Computed values

1. MgAl2GeN4 (I-42m): DFT-LDA orientationally averaged electronic relative permittivity εr,∞ 4.777, n_avg (long-wavelength limit, mean over directions) 2.186, birefringence Δn (ne − no) 0.048
2. La2Pd2O5 (P42/m): DFT (PBEsol) orientationally averaged electronic relative permittivity εr,∞ 7.490, n_avg (long-wavelength limit, mean over directions) 2.737
3. Al4S4TeSe (Imm2): r2SCAN meta-GGA orientationally averaged electronic relative permittivity εr,∞ 4.671, n_avg (long-wavelength limit, mean over directions) 2.161
4. ordered Si0.5Ge0.5O2 (C2/c): DFT (PBEsol) orientationally averaged electronic relative permittivity εr,∞ 2.917, n_avg (long-wavelength limit, mean over directions) 1.708
5. K6O2S (P-31m): r2SCAN meta-GGA (remark: doubtful) orientationally averaged electronic relative permittivity εr,∞ 3.021, n_avg (long-wavelength limit, mean over directions) 1.738
6. Ba3HfZrTiO9 (P3m1): r2SCAN meta-GGA orientationally averaged electronic relative permittivity εr,∞ 4.847, n_avg (long-wavelength limit, mean over directions) 2.202, birefringence Δn (ne − no) -0.003
7. KYIn2Cl6 (R3): DFT (PBEsol) orientationally averaged electronic relative permittivity εr,∞ 3.390, n_avg (long-wavelength limit, mean over directions) 1.841, birefringence Δn (ne − no) -0.035
8. Li2LaBiSeS3 (Pm): r2SCAN meta-GGA orientationally averaged electronic relative permittivity εr,∞ 6.797, n_avg (long-wavelength limit, mean over directions) 2.607
9. MgBeGe2P4 (I-4): r2SCAN meta-GGA orientationally averaged electronic relative permittivity εr,∞ 9.219, n_avg (long-wavelength limit, mean over directions) 3.036
10. AuCd2AlS4 (I-42m): AK13 orientationally averaged electronic relative permittivity εr,∞ 5.154, n_avg (long-wavelength limit, mean over directions) 2.270
11. Cd2Pb2S3Se (Pmm2): DFT (PBEsol) (remark: doubtful) orientationally averaged electronic relative permittivity εr,∞ 7.269, n_avg (long-wavelength limit, mean over directions) 2.696
12. Cs2PbSeSO8 (R3m): DFT (PBEsol) orientationally averaged electronic relative permittivity εr,∞ 3.250, n_avg (long-wavelength limit, mean over directions) 1.803, birefringence Δn (ne − no) -0.082
13. La2OTeS (Ima2): r2SCAN+D3(BJ) orientationally averaged electronic relative permittivity εr,∞ 6.787, n_avg (long-wavelength limit, mean over directions) 2.605
14. α-Bi2O3 (P21/c), +1.6% biaxial strain in the (001) plane, other dimensions held: r2SCAN+D4 orientationally averaged electronic relative permittivity εr,∞ 5.745, n_avg (long-wavelength limit, mean over directions) 2.397 [lab value: unstrained Bi2O3 (P21/c): refractive index 2.48 (at 580 nm)]
15. Cs2GaCl5 (I4mm): DFT (PBEsol) orientationally averaged electronic relative permittivity εr,∞ 2.693, n_avg (long-wavelength limit, mean over directions) 1.641, birefringence Δn (ne − no) -0.039
16. ordered In0.5Al0.5S (Ima2): r2SCAN meta-GGA orientationally averaged electronic relative permittivity εr,∞ 7.227, n_avg (long-wavelength limit, mean over directions) 2.688
17. CsKRbLaI6 (R3): DFT (PBEsol) orientationally averaged electronic relative permittivity εr,∞ 3.094, n_avg (long-wavelength limit, mean over directions) 1.759, birefringence Δn (ne − no) 0.009
18. Li2HgSnSSe3 (Cm): DFT (PBEsol) (remark: doubtful) orientationally averaged electronic relative permittivity εr,∞ 7.238, n_avg (long-wavelength limit, mean over directions) 2.690
19. ZnSiO3 (R3c): DFT (PBEsol) orientationally averaged electronic relative permittivity εr,∞ 4.064, n_avg (long-wavelength limit, mean over directions) 2.016, birefringence Δn (ne − no) -0.028 [lab value: ZnSiO3 (amorphous): refractive index 1.65 (at 589 nm)]
20. BaSrHf2O6 (R3): r2SCAN+D3(BJ)-ATM orientationally averaged electronic relative permittivity εr,∞ 3.741, n_avg (long-wavelength limit, mean over directions) 1.934, birefringence Δn (ne − no) -0.078
21. TiO2 (C2/m): SOGGA11 orientationally averaged electronic relative permittivity εr,∞ 5.841, n_avg (long-wavelength limit, mean over directions) 2.417 [lab value: TiO2 (phase not stated): refractive index 2.71; TiO2 (rutile, P42/mnm): electronic permittivity 7.37 (weighted mean over directions)]
22. NaCl-type TlI: r2SCAN meta-GGA orientationally averaged electronic relative permittivity εr,∞ 5.299, n_avg (long-wavelength limit, mean over directions) 2.302, birefringence Δn (ne − no) 0.000 [lab value: TlI (Cmcm): electronic permittivity 7.7 (square of refractive index, labelled sodium D line), refractive index 2.78 (at 589 nm, 298 K)]
23. CoAg3C6As6 (P-31m): DFT (PBEsol) (remark: doubtful) orientationally averaged electronic relative permittivity εr,∞ 11.93, n_avg (long-wavelength limit, mean over directions) 3.455
24. YSbS3 (P21/m): r2SCAN meta-GGA (remark: doubtful) orientationally averaged electronic relative permittivity εr,∞ 8.978, n_avg (long-wavelength limit, mean over directions) 2.996